DFT results

When cubic Li4HF3 (Pm-3m, cubic) ([110]–[001] shear strain: +2.25%) is calculated with PBEsol, the min. optical phonon freq. at Γ (imag. as negative) is 233.0 cm-1, the ε_∞ (isotropic average) is 2.364 and the directionally averaged long-wavelength refractive index is 1.538.

When trigonal ordered SnMoS0.5Se3.5 (P3m1, trigonal) (lattice parameters set to Ti2Mo2SSe7 values) is calculated with r2SCAN+rVV10, the min. optical phonon freq. at Γ (imag. as negative) is 15.68 cm-1.

We ran CHGNet 0.3.0 (machine-learned potential) on tetragonal ordered Ta2.5Nb0.5C2 (P4/m, tetragonal) (P = 6 GPa) and found that its min. optical phonon freq. at Γ (imag. as negative) is 58.87 cm-1.

When tetragonal MnAuNi (I4mm, tetragonal) is calculated with r²SCAN (remark: not the ground state), the min. optical phonon freq. at Γ (imag. as negative) is 137.6 cm-1.